Simulation summary

A sheet of Bi4SSe5 in C2/m (2 layers) was studied in PBE+D3(BJ), where its electron affinity equals 5.1 eV.